We ran DFT (LDA) on the (101) surface of BaMgAsH in P4/nmm (11.9 Å film) and found that its CBM depth below vacuum is 3.6 eV.
When a neutral Ag vacancy in AgCd2GaSe4 in Cm (32-atom cell, from the pure elements) is calculated with PET-OMat-S (machine-learned potential), the formation energy E_f is 0.6 eV.
We ran HSE03 on a (11-20) slab of Co2PtTe6 in P-31m (6.7 Å film) (remark: doubtful: it includes the strain energy of another functional's geometry) and found that its γ_surf is 0.8 J m⁻².
We ran DFT-r2SCAN on a neutral H interstitial in ScPt12Sn3 in P4/mmm (32-atom cell) and found that its largest host-atom relaxation distance is 0.083 Å.
When S substituting for Te (site 5 of 6) in Mg3CdZn2Te6 in P1 (1 in 24) is calculated with DFT-HSE06, the a-axis lattice constant is 4.475 Å, the b lattice parameter is 8.983 Å, the length of lattice vector c is 10.04 Å, the mean distance between the dopant and its 4 nearest neighbours is 2.529 Å and the volumetric strain based on volume per atom is -1.490 %.
When the As_N defect (next to 3 Hf and 3 Sc) in Sc5Hf3N8 in R-3m (1 in 16) is calculated with optB88-vdW (remark: doubtful: it includes the strain energy of another functional's geometry), the energy of substitution is 5.7 eV.
We ran DFT-HSE06 on a (100) thin film of TaV5C4 (about 12 Å thick (on the ordered crystal's own axes)) and found that its DOS near E_F (about ±0.2 eV) is 0.465 states/eV per atom.
When Sc3CoZn2 in P4/mmm is calculated with PBEsol+DMFT, the highest long-lived on-site d-electron moment in the paramagnetic (PM) phase is 0.359 Bohr magnetons and the maximum short-time (τ = 0) d-shell moment is 1.478 Bohr magnetons.
We ran r²SCAN+SOC on a (1 0 1) slab of Mg4Y5Zn in P4/mmm (10.8 Å film) and found that its WF is 3.2 eV.
We ran DFT-r2SCAN on Li2HgSiSe4 in Pmn21 (remark: doubtful: it includes the strain energy of another functional's geometry) and found that its E_f is -0.8 eV atom⁻¹.
We ran LMBJ on the Si_As defect in Cs2Sr2PAs in P4mm (25% Si) (remark: doubtful: differences from other cells or methods may come from unequal k-meshes, smearings or other settings) and found that its highest spin moment of any atom is 0.173 Bohr magnetons.
We ran MACE-MPA-0 (machine-learned potential) on La5Bi4Sb in Immm and found that its E_f is -1.1 eV atom⁻¹.
We ran DFT-PBEsol on AuCu3-type TmPt3 and found that its DOS near E_F (about ±0.2 eV) is 2.626 states/eV per atom, its mean magnitude of the group velocity on the Fermi surface is 1.312 10⁵ m/s, its near-E_F spin polarization is -73.49 % and its highest spin moment of any atom is 1.670 Bohr magnetons.
We ran BEEF-vdW on the Al_Cr^0 defect in CrFe2Al in P4/mmm (32-atom cell) and found that its DOS near E_F (about ±0.4 eV) is 0.975 states/eV per atom, its near-E_F spin polarization is 36.79 %, its cell spin magnetic moment is 5.351 Bohr magnetons and its highest spin moment of any atom is 0.823 Bohr magnetons.
We ran DFT (LDA) on Sn3TeSe8 in R-3m and found that its computed bandgap is 0.0 eV.
We ran vdW-DF-cx on a (1 1 0) slab of CrIr2Zn in P4/mmm (5.8 Å film) (remark: doubtful: it includes the strain energy of another functional's geometry) and found that its γ_surf is 3.3 J m⁻².
We ran r²SCAN+SOC on the V_Sc^0 defect in YScAgIn in F-43m (32-atom cell) and found that its DOS near E_F (about ±0.4 eV) is 0.692 states/eV per atom.
We ran DFT-HSE06 on a (0 1 0) slab of Sr2FeTaO6 in P21/c (8.4 Å film) (remark: not the ground state) and found that its γ_surf is 1.2 J m⁻².
When sudovikovite (PtSe2) is calculated with vdW-DF-C09, the DOS near E_F (about ±0.4 eV) is 0.258 states/eV per atom.
When the Pd_Pt^0 defect (site 4 of 5) in Pt12Pd3Ga in P4/mmm (32-atom cell, from the pure elements) is calculated with DFT-r2SCAN, the formation energy E_f is 0.0 eV.
When NiSiO3 in C2/c is calculated with optB88-vdW (remark: doubtful), the harmonic average of the effective mass of holes over crystal directions is 2.276 m_0.
We ran DFT-HSE06 on the Nb_Si defect in thortveitite-type Y2Si2O7 (1 in 6) and found that its computed maximum bandgap in the neighbourhood of the Fermi energy is 4.074 eV, its computed energy gap between occupied and unoccupied states is 2.101 eV and its cell spin magnetic moment is 1 Bohr magnetons.
We ran r²SCAN+rVV10 on the V_Cr^0 defect in CrPt6Sb in P4/mmm (32-atom cell, from the pure elements) and found that its formation energy E_f is 1.6 eV.
We ran DFT-PBEsol on the V_I^0 defect (site 3 of 3) in Na4LiI5 in Immm (50-atom cell) and found that its cell spin magnetic moment is 1 Bohr magnetons and its highest spin moment of any atom is 0.036 Bohr magnetons.